Computed values

| Crystal | Case | Functional | Remark | Bond length O-Ru [Å] | Bond length O-Ta (to the surface) [Å] | Height above the adsorbate-free surface's top heavy atom [Å] |
|---|---|---|---|---|---|---|
| bare cubic TaN(100), distorted | O atom (bonded to Ru, and to Ta of the surface; one of 4 alike) of intact adsorbed RuO4, coverage 0.65 per nm² | r2SCAN+rVV10 | the thin slab distorts; the surface is metastable, as it has a lower form; partly dissociated, with a bond stretched by over 18%; may be in another magnetic state; a bond of the surface opens | 2.06 | 1.81 | 1.7 |